Calculated properties

We ran WC on Hf4Ti2OsRu (space group P4/mmm, No. 123) (remark: doubtful: it includes the strain energy of another functional's geometry) and found that its mixing enthalpy with respect to P4/mmm Hf2TiRu and P4/mmm Hf2TiOs is -1.608 meV atom⁻¹.